DFT results

cubic CdS in F4̄3m, no. 216, temperature: 300, mass of: S, mass: 79.0 by Boltzmann equation in r²SCAN+rVV10, with S's mass set to 79 → average lattice thermal conductivity at 300 K (BTE, r2SCAN) with the atomic mass of one element changed 9.33 W m-1 K-1, phonon thermal conductivity κph in the highest-κ direction at 300 K, from the Boltzmann equation with r2SCAN and a modified mass for one element 9.33 W m-1 K-1, lattice thermal conductivity along the least conductive direction at 300 K (BTE, r2SCAN, one element's atomic mass modified) 9.33 W m-1 K-1, lattice thermal conductivity anisotropy κ_max/κ_min at 300 K with one element's mass changed (BTE, r2SCAN) 1.00, r2SCAN BTE isotope-pure κph at T = 300 K, averaged over directions, with one element assigned a different mass 9.57 W m-1 K-1, mean phonon Γ/ω at 300 K (r2SCAN BTE, atomic mass of one species altered) 2.34 %
CsSnBi in Imm2, temperature: 300, mass of: Cs, mass: 23.0 by Boltzmann equation in r²SCAN, with Cs's mass set to 23 → average lattice thermal conductivity at 300 K (BTE, r2SCAN) with the atomic mass of one element changed 0.36 W m-1 K-1, phonon thermal conductivity κph in the highest-κ direction at 300 K, from the Boltzmann equation with r2SCAN and a modified mass for one element 0.37 W m-1 K-1, lattice thermal conductivity along the least conductive direction at 300 K (BTE, r2SCAN, one element's atomic mass modified) 0.35 W m-1 K-1, lattice thermal conductivity anisotropy κ_max/κ_min at 300 K with one element's mass changed (BTE, r2SCAN) 1.06, r2SCAN BTE isotope-pure κph at T = 300 K, averaged over directions, with one element assigned a different mass 0.36 W m-1 K-1, mean phonon Γ/ω at 300 K (r2SCAN BTE, atomic mass of one species altered) 6.31 %
KVMo2Se6 in P-62m, temperature: 300, mass of: K, mass: 7.0 by Boltzmann equation in r²SCAN, with K's mass set to 7 → average lattice thermal conductivity at 300 K (BTE, r2SCAN) with the atomic mass of one element changed 14.33 W m-1 K-1, phonon thermal conductivity κph in the highest-κ direction at 300 K, from the Boltzmann equation with r2SCAN and a modified mass for one element 20.97 W m-1 K-1, lattice thermal conductivity along the least conductive direction at 300 K (BTE, r2SCAN, one element's atomic mass modified) 1.04 W m-1 K-1, lattice thermal conductivity anisotropy κ_max/κ_min at 300 K with one element's mass changed (BTE, r2SCAN) 20.14, r2SCAN BTE isotope-pure κph at T = 300 K, averaged over directions, with one element assigned a different mass 14.93 W m-1 K-1, mean phonon Γ/ω at 300 K (r2SCAN BTE, atomic mass of one species altered) 0.99 %
zinc-blende SnSi, temperature: 300, mass of: Si, mass: 72.6 by Boltzmann equation in r²SCAN+rVV10, with Si's mass set to 72.6 → average lattice thermal conductivity at 300 K (BTE, r2SCAN) with the atomic mass of one element changed 50.57 W m-1 K-1, phonon thermal conductivity κph in the highest-κ direction at 300 K, from the Boltzmann equation with r2SCAN and a modified mass for one element 50.57 W m-1 K-1, lattice thermal conductivity along the least conductive direction at 300 K (BTE, r2SCAN, one element's atomic mass modified) 50.57 W m-1 K-1, lattice thermal conductivity anisotropy κ_max/κ_min at 300 K with one element's mass changed (BTE, r2SCAN) 1.00, r2SCAN BTE isotope-pure κph at T = 300 K, averaged over directions, with one element assigned a different mass 54.37 W m-1 K-1, mean phonon Γ/ω at 300 K (r2SCAN BTE, atomic mass of one species altered) 0.44 %
LiLuFeH₆ in F4̄3m, no. 216, temperature: 300, mass of: Lu, mass: 88.9 by Boltzmann equation in r²SCAN, with Lu's mass set to 88.9 → average lattice thermal conductivity at 300 K (BTE, r2SCAN) with the atomic mass of one element changed 7.45 W m-1 K-1, phonon thermal conductivity κph in the highest-κ direction at 300 K, from the Boltzmann equation with r2SCAN and a modified mass for one element 7.45 W m-1 K-1, lattice thermal conductivity along the least conductive direction at 300 K (BTE, r2SCAN, one element's atomic mass modified) 7.45 W m-1 K-1, lattice thermal conductivity anisotropy κ_max/κ_min at 300 K with one element's mass changed (BTE, r2SCAN) 1.00, r2SCAN BTE isotope-pure κph at T = 300 K, averaged over directions, with one element assigned a different mass 7.48 W m-1 K-1, mean phonon Γ/ω at 300 K (r2SCAN BTE, atomic mass of one species altered) 3.10 %
Ba₂AlTaO₆ in Fm3̄m, no. 225, temperature: 300, grain: 20, mass of: Ba, mass: 87.6 by Boltzmann equation in r²SCAN, with Ba's mass set to 87.6 → average lattice thermal conductivity at 300 K (BTE, r2SCAN) with the atomic mass of one element changed 8.12 W m-1 K-1, phonon thermal conductivity κph in the highest-κ direction at 300 K, from the Boltzmann equation with r2SCAN and a modified mass for one element 8.12 W m-1 K-1, lattice thermal conductivity along the least conductive direction at 300 K (BTE, r2SCAN, one element's atomic mass modified) 8.12 W m-1 K-1, lattice thermal conductivity anisotropy κ_max/κ_min at 300 K with one element's mass changed (BTE, r2SCAN) 1.00, r2SCAN BTE isotope-pure κph at T = 300 K, averaged over directions, with one element assigned a different mass 8.14 W m-1 K-1, mean phonon Γ/ω at 300 K (r2SCAN BTE, atomic mass of one species altered) 1.80 %
LaY₃O₆ in Ia3̄, no. 206, temperature: 300, mass of: Y, mass: 138.9 by Boltzmann equation in r²SCAN, with Y's mass set to 138.9 → average lattice thermal conductivity at 300 K (BTE, r2SCAN) with the atomic mass of one element changed 7.59 W m-1 K-1, phonon thermal conductivity κph in the highest-κ direction at 300 K, from the Boltzmann equation with r2SCAN and a modified mass for one element 7.59 W m-1 K-1, lattice thermal conductivity along the least conductive direction at 300 K (BTE, r2SCAN, one element's atomic mass modified) 7.59 W m-1 K-1, lattice thermal conductivity anisotropy κ_max/κ_min at 300 K with one element's mass changed (BTE, r2SCAN) 1.00, r2SCAN BTE isotope-pure κph at T = 300 K, averaged over directions, with one element assigned a different mass 7.61 W m-1 K-1, mean phonon Γ/ω at 300 K (r2SCAN BTE, atomic mass of one species altered) 1.90 %
KNaGa₂Bi₂Sb₆ in Pmn2₁, no. 31, temperature: 300, mass of: Bi, mass: 121.8 by Boltzmann equation in r²SCAN+rVV10, with Bi's mass set to 121.8 → average lattice thermal conductivity at 300 K (BTE, r2SCAN) with the atomic mass of one element changed 0.90 W m-1 K-1, phonon thermal conductivity κph in the highest-κ direction at 300 K, from the Boltzmann equation with r2SCAN and a modified mass for one element 1.78 W m-1 K-1, lattice thermal conductivity along the least conductive direction at 300 K (BTE, r2SCAN, one element's atomic mass modified) 0.44 W m-1 K-1, lattice thermal conductivity anisotropy κ_max/κ_min at 300 K with one element's mass changed (BTE, r2SCAN) 4.07, r2SCAN BTE isotope-pure κph at T = 300 K, averaged over directions, with one element assigned a different mass 0.91 W m-1 K-1, mean phonon Γ/ω at 300 K (r2SCAN BTE, atomic mass of one species altered) 2.78 %
TeO3 in R-3c, temperature: 300, grain: 20, mass of: Te, mass: 72.6 by Boltzmann equation in r²SCAN, with Te's mass set to 72.6 → average lattice thermal conductivity at 300 K (BTE, r2SCAN) with the atomic mass of one element changed 58.39 W m-1 K-1, phonon thermal conductivity κph in the highest-κ direction at 300 K, from the Boltzmann equation with r2SCAN and a modified mass for one element 76.83 W m-1 K-1, lattice thermal conductivity along the least conductive direction at 300 K (BTE, r2SCAN, one element's atomic mass modified) 49.17 W m-1 K-1, lattice thermal conductivity anisotropy κ_max/κ_min at 300 K with one element's mass changed (BTE, r2SCAN) 1.56, r2SCAN BTE isotope-pure κph at T = 300 K, averaged over directions, with one element assigned a different mass 59.68 W m-1 K-1, mean phonon Γ/ω at 300 K (r2SCAN BTE, atomic mass of one species altered) 0.65 %
Cs2PbGe in I-42d, temperature: 300, mass of: Pb, mass: 72.6 by Boltzmann equation in r²SCAN, with Pb's mass set to 72.6 → average lattice thermal conductivity at 300 K (BTE, r2SCAN) with the atomic mass of one element changed 0.23 W m-1 K-1, phonon thermal conductivity κph in the highest-κ direction at 300 K, from the Boltzmann equation with r2SCAN and a modified mass for one element 0.24 W m-1 K-1, lattice thermal conductivity along the least conductive direction at 300 K (BTE, r2SCAN, one element's atomic mass modified) 0.21 W m-1 K-1, lattice thermal conductivity anisotropy κ_max/κ_min at 300 K with one element's mass changed (BTE, r2SCAN) 1.14, r2SCAN BTE isotope-pure κph at T = 300 K, averaged over directions, with one element assigned a different mass 0.23 W m-1 K-1, mean phonon Γ/ω at 300 K (r2SCAN BTE, atomic mass of one species altered) 5.95 %
RaPo in Fm3̄m, no. 225, temperature: 300, mass of: Ra, mass: 90.0 by Boltzmann equation in r²SCAN+rVV10, with Ra's mass set to 90 → average lattice thermal conductivity at 300 K (BTE, r2SCAN) with the atomic mass of one element changed 5.18 W m-1 K-1, phonon thermal conductivity κph in the highest-κ direction at 300 K, from the Boltzmann equation with r2SCAN and a modified mass for one element 5.18 W m-1 K-1, lattice thermal conductivity along the least conductive direction at 300 K (BTE, r2SCAN, one element's atomic mass modified) 5.18 W m-1 K-1, lattice thermal conductivity anisotropy κ_max/κ_min at 300 K with one element's mass changed (BTE, r2SCAN) 1.00, r2SCAN BTE isotope-pure κph at T = 300 K, averaged over directions, with one element assigned a different mass 5.18 W m-1 K-1, mean phonon Γ/ω at 300 K (r2SCAN BTE, atomic mass of one species altered) 1.30 %
AlWO4 in C2/m, temperature: 300, mass of: W, mass: 27.0 by Boltzmann equation in r²SCAN, with W's mass set to 27 → average lattice thermal conductivity at 300 K (BTE, r2SCAN) with the atomic mass of one element changed 42.49 W m-1 K-1, phonon thermal conductivity κph in the highest-κ direction at 300 K, from the Boltzmann equation with r2SCAN and a modified mass for one element 52.04 W m-1 K-1, lattice thermal conductivity along the least conductive direction at 300 K (BTE, r2SCAN, one element's atomic mass modified) 30.41 W m-1 K-1, lattice thermal conductivity anisotropy κ_max/κ_min at 300 K with one element's mass changed (BTE, r2SCAN) 1.71, r2SCAN BTE isotope-pure κph at T = 300 K, averaged over directions, with one element assigned a different mass 42.64 W m-1 K-1, mean phonon Γ/ω at 300 K (r2SCAN BTE, atomic mass of one species altered) 0.68 %
Al₂Ti₂SnSi₂O₁₃ in P312, no. 149, temperature: 300, mass of: Sn, mass: 47.9 by Boltzmann equation in r²SCAN, with Sn's mass set to 47.9 → average lattice thermal conductivity at 300 K (BTE, r2SCAN) with the atomic mass of one element changed 15.96 W m-1 K-1, phonon thermal conductivity κph in the highest-κ direction at 300 K, from the Boltzmann equation with r2SCAN and a modified mass for one element 18.02 W m-1 K-1, lattice thermal conductivity along the least conductive direction at 300 K (BTE, r2SCAN, one element's atomic mass modified) 11.85 W m-1 K-1, lattice thermal conductivity anisotropy κ_max/κ_min at 300 K with one element's mass changed (BTE, r2SCAN) 1.52, r2SCAN BTE isotope-pure κph at T = 300 K, averaged over directions, with one element assigned a different mass 16.05 W m-1 K-1, mean phonon Γ/ω at 300 K (r2SCAN BTE, atomic mass of one species altered) 1.00 %
Lu₂O₃ in R3̄c, no. 167, temperature: 300, mass of: Lu, mass: 45.0 by Boltzmann equation in r²SCAN, with Lu's mass set to 45 → average lattice thermal conductivity at 300 K (BTE, r2SCAN) with the atomic mass of one element changed 16.98 W m-1 K-1, phonon thermal conductivity κph in the highest-κ direction at 300 K, from the Boltzmann equation with r2SCAN and a modified mass for one element 17.47 W m-1 K-1, lattice thermal conductivity along the least conductive direction at 300 K (BTE, r2SCAN, one element's atomic mass modified) 15.99 W m-1 K-1, lattice thermal conductivity anisotropy κ_max/κ_min at 300 K with one element's mass changed (BTE, r2SCAN) 1.09, r2SCAN BTE isotope-pure κph at T = 300 K, averaged over directions, with one element assigned a different mass 16.99 W m-1 K-1, mean phonon Γ/ω at 300 K (r2SCAN BTE, atomic mass of one species altered) 1.20 %
3R-MoS2 in R3m, temperature: 300, mass of: S, mass: 16.0 by Boltzmann equation in r²SCAN+rVV10, with S's mass set to 16 → average lattice thermal conductivity at 300 K (BTE, r2SCAN) with the atomic mass of one element changed 97.81 W m-1 K-1, phonon thermal conductivity κph in the highest-κ direction at 300 K, from the Boltzmann equation with r2SCAN and a modified mass for one element 145.18 W m-1 K-1, lattice thermal conductivity along the least conductive direction at 300 K (BTE, r2SCAN, one element's atomic mass modified) 3.08 W m-1 K-1, lattice thermal conductivity anisotropy κ_max/κ_min at 300 K with one element's mass changed (BTE, r2SCAN) 47.13, r2SCAN BTE isotope-pure κph at T = 300 K, averaged over directions, with one element assigned a different mass 205.12 W m-1 K-1, mean phonon Γ/ω at 300 K (r2SCAN BTE, atomic mass of one species altered) 0.16 %
Os₂GeSi₂ in Pbcn, no. 60, temperature: 300, mass of: Ge, mass: 28.1 by Boltzmann equation in r²SCAN, with Ge's mass set to 28.1 → average lattice thermal conductivity at 300 K (BTE, r2SCAN) with the atomic mass of one element changed 7.38 W m-1 K-1, phonon thermal conductivity κph in the highest-κ direction at 300 K, from the Boltzmann equation with r2SCAN and a modified mass for one element 9.05 W m-1 K-1, lattice thermal conductivity along the least conductive direction at 300 K (BTE, r2SCAN, one element's atomic mass modified) 6.50 W m-1 K-1, lattice thermal conductivity anisotropy κ_max/κ_min at 300 K with one element's mass changed (BTE, r2SCAN) 1.39, r2SCAN BTE isotope-pure κph at T = 300 K, averaged over directions, with one element assigned a different mass 7.48 W m-1 K-1, mean phonon Γ/ω at 300 K (r2SCAN BTE, atomic mass of one species altered) 1.30 %
Si₂TeS₃ in C2, no. 5, temperature: 300, mass of: Te, mass: 32.1 by Boltzmann equation in r²SCAN+rVV10, with Te's mass set to 32.1 → average lattice thermal conductivity at 300 K (BTE, r2SCAN) with the atomic mass of one element changed 10.22 W m-1 K-1, phonon thermal conductivity κph in the highest-κ direction at 300 K, from the Boltzmann equation with r2SCAN and a modified mass for one element 12.39 W m-1 K-1, lattice thermal conductivity along the least conductive direction at 300 K (BTE, r2SCAN, one element's atomic mass modified) 8.81 W m-1 K-1, lattice thermal conductivity anisotropy κ_max/κ_min at 300 K with one element's mass changed (BTE, r2SCAN) 1.41, r2SCAN BTE isotope-pure κph at T = 300 K, averaged over directions, with one element assigned a different mass 10.40 W m-1 K-1, mean phonon Γ/ω at 300 K (r2SCAN BTE, atomic mass of one species altered) 0.65 %
CaTa2O4 in Pbcm, temperature: 300, mass of: O, mass: 64.0 by Boltzmann equation in r²SCAN, with O's mass set to 64 → average lattice thermal conductivity at 300 K (BTE, r2SCAN) with the atomic mass of one element changed 21.21 W m-1 K-1, phonon thermal conductivity κph in the highest-κ direction at 300 K, from the Boltzmann equation with r2SCAN and a modified mass for one element 28.95 W m-1 K-1, lattice thermal conductivity along the least conductive direction at 300 K (BTE, r2SCAN, one element's atomic mass modified) 6.24 W m-1 K-1, lattice thermal conductivity anisotropy κ_max/κ_min at 300 K with one element's mass changed (BTE, r2SCAN) 4.64, r2SCAN BTE isotope-pure κph at T = 300 K, averaged over directions, with one element assigned a different mass 21.52 W m-1 K-1, mean phonon Γ/ω at 300 K (r2SCAN BTE, atomic mass of one species altered) 0.39 %
YTaNb₂O₆ in C222₁, no. 20, temperature: 300, mass of: Ta, mass: 92.9 by Boltzmann equation in r²SCAN, with Ta's mass set to 92.9 → average lattice thermal conductivity at 300 K (BTE, r2SCAN) with the atomic mass of one element changed 27.71 W m-1 K-1, phonon thermal conductivity κph in the highest-κ direction at 300 K, from the Boltzmann equation with r2SCAN and a modified mass for one element 37.55 W m-1 K-1, lattice thermal conductivity along the least conductive direction at 300 K (BTE, r2SCAN, one element's atomic mass modified) 10.69 W m-1 K-1, lattice thermal conductivity anisotropy κ_max/κ_min at 300 K with one element's mass changed (BTE, r2SCAN) 3.51, r2SCAN BTE isotope-pure κph at T = 300 K, averaged over directions, with one element assigned a different mass 27.74 W m-1 K-1, mean phonon Γ/ω at 300 K (r2SCAN BTE, atomic mass of one species altered) 0.43 %
GaAl4N5 in R3m, temperature: 300, grain: 20, mass of: Ga, mass: 27.0 by Boltzmann equation in r²SCAN, with Ga's mass set to 27 → average lattice thermal conductivity at 300 K (BTE, r2SCAN) with the atomic mass of one element changed 234.20 W m-1 K-1, phonon thermal conductivity κph in the highest-κ direction at 300 K, from the Boltzmann equation with r2SCAN and a modified mass for one element 246.72 W m-1 K-1, lattice thermal conductivity along the least conductive direction at 300 K (BTE, r2SCAN, one element's atomic mass modified) 209.16 W m-1 K-1, lattice thermal conductivity anisotropy κ_max/κ_min at 300 K with one element's mass changed (BTE, r2SCAN) 1.18, r2SCAN BTE isotope-pure κph at T = 300 K, averaged over directions, with one element assigned a different mass 238.35 W m-1 K-1, mean phonon Γ/ω at 300 K (r2SCAN BTE, atomic mass of one species altered) 0.20 %